Compound & Symmetry & Case & Theory & Remark & Result \\
\hline
monoclinic HfO$_2$ & - & Si-N pair (Si$_{\mathrm{Hf}}$–N$_{\mathrm{O}}$), charge 0, spin 1/2, on the O site with 4 Hf at a mean 2.20 Å, about C1 symmetry, nucleus: Hf with 6 O at 2.01 to 2.30 Å and 1 N at 2.38 Å, 2.38 Å from the atom with the most spin & PBEsol on HSE06 geometries & this charge is never the stable one & net spin on the atom (in its Voronoi cell) 0.003 electrons \\
one H atom on free-standing monolayer h-BN with a divacancy & - & - & r²SCAN+rVV10 & only between two bound sites, not for getting free; leaving the opening costs more & zero-point correction to the barrier to pass through the sheet from where it lands -0.04 eV \\
amorphous SiO2 with 4.1 OH per nm² & - & iodoethane adsorbed, 1.45 nm² cell, gas at 10 Pa & transition-state theory on optB88-vdW//r²SCAN+rVV10 & not checked against measurements; one patch of a glass that a learned potential made; the slab has a lower form & log10 of the equilibrium fractional coverage by the intact molecule, ignoring reactions (250 °C) -4.1 \\
SiCl3CH2CHCH2 adsorbed on Si-terminated PtSi(011) (axes b < a < c) & - & - & detailed balance with unit sticking on optB88-vdW//rev-vdW-DF2 & the same calculation in rev-vdW-DF2 missed its lab check on binding energies & log10 of the desorption rate constant in s⁻¹ (200 °C) 0.5; log10 of the desorption rate constant in s⁻¹ (300 °C) 3.8; log10 of the desorption rate constant in s⁻¹ (400 °C) 6.0 \\
clean (111)B surface of GaAs with 2×2 reconstruction & - & neutral Al atom on Ga's site, 1.66 nm² cell & rev-vdW-DF2//r²SCAN+rVV10 & r2SCAN+rVV10 missed its lab check & segregation energy from the sixth atomic layer to the second atomic layer (negative if favourable) 0.02 eV; segregation energy from the sixth atomic layer to the fourth atomic layer (negative if favourable) 0.00 eV \\
gaseous Ti(NEt2)2 & - & name: bis(diethylamido)titanium & ωB97M-V without VV10//ωB97X-D3(BJ) & not checked against measurements & mean static electronic polarizability 26.2 Å³ \\
Hf(OEt)4 adsorbed on bare Cu2O(111) & - & coverage 0.81 per nm², intact & r²SCAN+rVV10 & - & shortest bond from adsorbate Hf to surface O 2.10 Å; shortest bond from adsorbate O to surface Cu 1.86 Å; largest change in Hf-O bond length on adsorption 0.205 Å; largest change in C-O bond length on adsorption 0.047 Å \\
an isolated pair of neutral Al and P atoms & - & lowest electronic state found & scalar-relativistic r²SCAN & - & highest occupied orbital energy (1.5 Å apart) -6.38 eV; highest occupied orbital energy (1.6 Å apart) -6.10 eV; highest occupied orbital energy (1.8 Å apart) -5.69 eV; highest occupied orbital energy (2 Å apart) -5.45 eV \\
diamond cubic Si & Fd-3m & Ag on Si's site, in its lowest form at each charge & DD-r²SCAN & the spin is unsure & isotropic principal value of the elastic dipole (positive if it expands the crystal) (charge 0) 3.2 eV \\
tetragonal (P42/nmc) HfO2 with La on 3.12% of the cation sites and Ta on 3.12% of the cation sites & - & stress-free, one quasi-random Hf30LaTaO64 cell & DFT-HSE06 & the same calculation in r2SCAN+rVV10 missed its lab check; the tetragonal cell is distorted, and is tetragonal only on average; functionals disagree widely & mean static permittivity (at fixed strain) 48.5; lowest principal static permittivity (at fixed strain) 18.7; middle principal static permittivity (at fixed strain) 54.6; highest principal static permittivity (at fixed strain) 72.2 \\
GaN & - & vacancy-B pair (V$_{\mathrm{Ga}}$–B$_{\mathrm{Ga}}$), net spin 1 μB at charge -2 and 0 μB at charge -3 & DFT-HSE06 & - & transition level above valence band (-2/-3) 2.29 eV; transition level below conduction band (-2/-3) 0.92 eV \\
MoCl$_2$(NH$_2$)⁻ formation by electron attachment to gas-phase MoCl$_3$(NH$_2$) with loss of a neutral chlorine atom & - & - & ωB97M-V//ωB97X-D3(BJ) & not checked against measurements & thermochemical threshold energy at 0 K 1.75 eV \\
4H-SiC & P63mc & interstitial H, net spin 1 μB at charge 0 and 0 μB at charge -1, in a metastable form at charge -1 & DFT-HSE06 & one charge is never the lowest (negative U) & transition level above valence band (0/-1) 1.24 eV; transition level below conduction band (0/-1) 1.90 eV \\
amorphous In-Ga-Zn-O (In:Ga:Zn = 1:3:6) & - & O atom (bonded to 2 In and 1 Zn; 3.24 Å from the defect) at an O vacancy (charge 0; the missing O was bonded to 1 Ga and 3 Zn; nearest metals Zn at 1.5 Å, Ga at 1.5 Å, Zn at 2.0 Å, Zn at 2.3 Å and Zn at 3.4 Å) & LAK on r²SCAN geometries & such values missed their lab check; a learned potential made the glass & quadrupole coupling C_Q of ¹⁷O 5.45 MHz \\
sinoite (Si$_2$ON$_2$) & - & interstitial Fe atom & DD-RSH-CAM & a lower state may be missing; a charge may not be stable; this method missed its lab check & lowest stable charge -3 e \\
amorphous In-Ga-Zn oxide (In:Ga:Zn = 3:1:2) & - & O atom (neighbours Ga at 1.85 Å (which has 4 O), In at 2.11 Å (5 O), In at 2.13 Å (6 O)), defect-free, quenched sample 4, 1 eV broadening, energy scale calibrated to ZnO's measured peak & LAK with a full core hole on r²SCAN geometries & not checked against measurements; a learned potential made the glass & peak cross-section of the O K-edge absorption (1st of 2 peaks) 0.76 Mb; peak cross-section of the O K-edge absorption (2nd of 2 peaks) 1.24 Mb \\
cleavage of iodine from surface-bound AlBrI$_3$, with AlBrI$_2$ and I both staying adsorbed, on Al$_3$Ta(110) terminated by aluminum & - & - & harmonic transition-state theory on r²SCAN+rVV10//rev-vdW-DF2 & the same calculation in rev-vdW-DF2 missed its lab check on barriers; a bond is so stretched that an adsorbate may be little more than its pieces; an earlier saddle may be higher & log10 of the forward rate constant in s⁻¹ (200 °C) 11.4; log10 of the forward rate constant in s⁻¹ (300 °C) 11.5; log10 of the forward rate constant in s⁻¹ (400 °C) 11.6 \\
layered hexagonal (held flat) ZnO with Mg on 16.7% of the cation sites & - & stress-free, one quasi-random Zn40Mg8O48 cell & HSE06 on r²SCAN+rVV10 geometries & not checked against measurements & energy relative to the wurtzite phase 100.7 meV per formula unit \\
gaseous GeHMe & - & name: hydrido(methyl)germanium & binary-encounter-Bethe (BEB) theory on Hartree-Fock orbitals with an ωB97M-V threshold & not checked against measurements & electron-impact ionization rate coefficient (Maxwellian electrons, kT = 2 eV) 4.6e-16 m³/s; electron-impact ionization rate coefficient (Maxwellian electrons, kT = 3 eV) 2.9e-15 m³/s; electron-impact ionization rate coefficient (Maxwellian electrons, kT = 5 eV) 1.5e-14 m³/s; electron-impact ionization rate coefficient (Maxwellian electrons, kT = 10 eV) 6.4e-14 m³/s \\
non-crystalline InGaZnO$_4$ formed by cooling at 270 kelvin per picosecond & - & O atom (bonded to 2 Ga and 1 Zn; 2.94 Å from the defect) at interstitial H (charge -1; as a hydroxyl; nearest metals Ga at 2.3 Å, Ga at 2.6 Å, In at 2.9 Å, Ga at 2.9 Å and Zn at 3.0 Å) & HSE06 on r²SCAN geometries & such values missed their lab check; a learned potential made the glass; metals trap two of the electrons, and in HSE06 such forms are almost never as stable as charge +1; includes a lasting rearrangement of the glass & quadrupole coupling C_Q of ¹⁷O -4.29 MHz \\
a-In-Zn-O (cation ratio In:Zn = 1:2) & - & O atom (bonded to 1 In and 3 Zn; 2.64 Å from the defect) at interstitial H (charge +1; as a hydroxyl; nearest metals Zn at 2.5 Å, In at 2.5 Å, In at 2.7 Å, In at 2.7 Å and In at 2.8 Å) & HSE06 on r²SCAN geometries & such values missed their lab check; a learned potential made the glass & quadrupole coupling C_Q of ¹⁷O -2.96 MHz \\
Mn on Hf's site in free-standing monolayer 1T-HfS2 & - & - & rev-vdW-DF2 & - & most stable charge with Fermi level in mid gap 0.00 e \\
clean tungsten (110) surface & - & MoO2Cl2 adsorbed on a full inhibitor layer of butanethiol (bound by BuSH → C4H9* + S* + ½ H2; 2.7 per nm²), 1.48 nm² cell & rev-vdW-DF2//r²SCAN+rVV10 & not checked against measurements; the adsorbed precursor is ionized, so this holds only at about one per cell & molecular adsorption energy (negative if bound) -0.78 eV \\
RuSi & Pm-3m & off-center B on Si's site & r²SCAN + defect scattering theory & not checked against measurements & residual resistivity in the dilute limit 2.66 μΩ cm per at.% \\